DFT results

[r2SCAN meta-GGA] orthorhombic Nb2O4Sr (Pbcm, #57): distance to the next valence band = 0.35 eV
[r2SCAN+rVV10] trigonal Br6GeTlY (P312, #149): distance to the next valence band = 1.01 eV
[r2SCAN+rVV10] orthorhombic Bi2CaCdK2 (Ibam, #72): distance to the next valence band = 0.03 eV
[r2SCAN+rVV10] tetragonal Ba5BiO2Sb (P4/mmm, #123): distance to the next valence band = 0.00 eV
[r2SCAN meta-GGA] K3GaO3 (C2/m): distance to the next valence band = 0.01 eV
[r2SCAN meta-GGA] monoclinic B2Na3O6Sc (P21/c, #14): distance to the next valence band = 0.00 eV
[r2SCAN+rVV10] trigonal BH3O3 (P32, #145): distance to the next valence band = 0.00 eV
[r2SCAN meta-GGA] orthorhombic Ba2CaN4W (Pbca, #61): distance to the next valence band = 0.00 eV
[r2SCAN meta-GGA] orthorhombic K4N2O5 (Ccce, #68): distance to the next valence band = 0.00 eV
[r2SCAN meta-GGA] hexagonal CrN2 (P63/mmc, #194): distance to the next valence band = 0.00 eV
[r2SCAN+rVV10] tetragonal ordered Mg0.5Hg0.5Te (P-4m2, #115): distance to the next valence band = 0.00 eV
[r2SCAN+rVV10] monoclinic K3PaSr2Te6 (C2/m, #12): distance to the next valence band = 0.00 eV
[r2SCAN+rVV10] monoclinic Nd2Rb3SmTe6 (C2/m, #12): distance to the next valence band = 0.00 eV
[r2SCAN+rVV10] SrSn2Te3 (Pmc21): distance to the next valence band = 0.08 eV
[r2SCAN+rVV10] Cs3LaEr2Se6 (C2/m): distance to the next valence band = 0.00 eV
[r2SCAN meta-GGA] Zn2OS (I-42d): distance to the next valence band = 0.13 eV